Computed values

GGA-PBE run on Fe-Ag compound FeAg (R-3m, No. 166), +1.6% (10-10) biaxial strain finished: magnetization M = 1.42 μB per atom
LDA run on iron monoselenide (P63mc, No. 186) finished: magnetization M = 0.59 μB per atom